DFT results

reduced-density amorphous InGaZnO4 (ρ = 5.24 g cm⁻³), O atom (bonded to 2 In and 1 Ga at 1.85 to 2.14 Å), defect-free, quenched sample 4 | LAK on r2SCAN geometries (remark: such values missed their lab check; a learned potential made the glass; the sign means little, as η is near 1) | ¹⁷O quadrupolar coupling constant C_Q -3.01 MHz